Calculated properties

When SiH4* on F-precovered Rh(111), 11.9 F nm⁻² (periodic surface cell of 1.01 square nanometres) is calculated with rev-vdW-DF2 (remark: it may split as it lands), the shortest bond from adsorbate H to surface Rh is 1.71 Å and the longest Si-H bond length within the adsorbate is 1.60 Å.